DFT results

## fcc Ir(111) with a single Si adatom per supercell, periodic surface cell of 102 Å²
PBEsol + Boltzmann transport results
remark: the same calculation in r2SCAN missed its lab check
1 - p (0 for a specular surface): 0.697
surface-scattering contribution to the resistivity–thickness product per surface, thick-film limit: 4.09 μΩ cm nm
diffuse scattering cross section per defect: 16.5 Å²
Δ(ρt) relative to the clean surface, per defect per nm²: 0.97 μΩ cm nm

## hexagonal close-packed Ru(11-20) with one Cl adsorbate per cell, periodic surface cell of 80 Å²
LAK + Boltzmann transport results
remark: the same calculation in r2SCAN missed its lab check
1 - p (0 for a specular surface): 0.744
Δρ·d per surface, thick-film limit, averaged over current directions: 5.71 μΩ cm nm
(ρ − ρ_bulk)·d per surface of a thick film, current parallel to [0001]: 2.97 μΩ cm nm
(ρ − ρ_bulk)·d per surface of a thick film, current parallel to [1-100]: 8.45 μΩ cm nm
diffuse scattering cross section per defect: 7.8 Å²
Δ(ρt) relative to the clean surface, per defect per nm²: 0.60 μΩ cm nm

## bcc Mo(211) with 8.2 × 10¹⁴ atoms/cm² of randomly deposited N after a post-deposition anneal, averaged over 2 configurations, surface cell area 146 Å²
PBEsol + Boltzmann transport results
remark: the same calculation in r2SCAN missed its lab check
1 - p (0 for a specular surface): 0.778
Δρ·d per surface, thick-film limit, averaged over current directions: 8.67 μΩ cm nm
(ρ − ρ_bulk)·d per surface of a thick film, current parallel to [1-1-1]: 7.75 μΩ cm nm
(ρ − ρ_bulk)·d per surface of a thick film, current parallel to [01-1]: 9.58 μΩ cm nm

## fcc Cu(111) with a single O adatom per supercell, periodic surface cell of 89 Å²
LAK + Boltzmann transport results
remark: the same calculation in r2SCAN missed its lab check
1 - p (0 for a specular surface): 0.447
surface-scattering contribution to the resistivity–thickness product per surface, thick-film limit: 5.25 μΩ cm nm
diffuse scattering cross section per defect: 21.6 Å²
Δ(ρt) relative to the clean surface, per defect per nm²: 2.54 μΩ cm nm

## CsCl-type RuAl(110) with a flat, clean surface, primitive surface cell
LAK + Boltzmann transport results
remark: the same calculation in r2SCAN missed its lab check on pure metals
1 - p (0 for a specular surface): 0.407
Δρ·d per surface, thick-film limit, averaged over current directions: 4.46 μΩ cm nm
(ρ − ρ_bulk)·d per surface of a thick film, current parallel to [001]: 0.48 μΩ cm nm
(ρ − ρ_bulk)·d per surface of a thick film, current parallel to [1-10]: 8.43 μΩ cm nm
unrelaxed 1 − p, with p the Fuchs specularity parameter (0 for specular reflection): 0.408
excess resistivity × film thickness per surface, thick-film limit, assuming completely diffuse surface scattering: 10.95 μΩ cm nm

## (111) face of face-centered cubic rhodium with 0.25 monolayer of rhodium adsorbed at random lattice positions, averaged over 2 configurations, surface cell area 100 Å²
LAK + Boltzmann transport results
remark: the same calculation in r2SCAN missed its lab check
1 - p (0 for a specular surface): 0.905
surface-scattering contribution to the resistivity–thickness product per surface, thick-film limit: 4.68 μΩ cm nm

## Si-terminated fluorite CoSi2(111) with one adsorbed Si atom per cell, cut with its top layer 0.77 Å above the next (Co) layer, 147 Å² surface cell
LAK + Boltzmann transport results
remark: the same calculation in r2SCAN missed its lab check on pure metals
1 - p (0 for a specular surface): 0.456
surface-scattering contribution to the resistivity–thickness product per surface, thick-film limit: 8.69 μΩ cm nm
diffuse scattering cross section per defect: 23.3 Å²
Δ(ρt) relative to the clean surface, per defect per nm²: 4.43 μΩ cm nm